Simulation summary

formula	symmetry	case	theory	result
Pb1 Ru2 Y3	#123	-	LDA	calculated band gap E_g 0.00 eV
Ge4 Nd1 Rh6	#187	at a pressure of 4 GPa	LDA (VWN)	density of states within about 0.4 eV of the Fermi energy 1.947 states/eV per atom